r2SCAN predicts that hexagonal Ga$_{2}$Mg$_{6}$Pd (P$\bar{6}$2m, hexagonal) has an intraband plasma frequency of 5.35 eV, an rms electron group velocity at E$_{F}$ of 7.57 ×10⁵ m/s, a resistivity–mean free path product (ρλ) of 14.3 ×10⁻¹⁶ Ω m², a min. plasma freq. of 5.11 eV, an ω$_{p}$,max of 5.78 eV and an electrical resistivity times electron mean free path (ρ·λ) for transport along the best axis of 13.3 ×10⁻¹⁶ Ω m². r2SCAN predicts that monoclinic Mo$_{2}$Ta$_{5}$Ti$_{5}$ (C2/m, monoclinic) has an intraband plasma frequency of 3.80 eV, an rms electron group velocity at E$_{F}$ of 2.86 ×10⁵ m/s, a resistivity–mean free path product (ρλ) of 10.7 ×10⁻¹⁶ Ω m², a min. plasma freq. of 3.54 eV, an ω$_{p}$,max of 4.09 eV and an electrical resistivity times electron mean free path (ρ·λ) for transport along the best axis of 9.19 ×10⁻¹⁶ Ω m².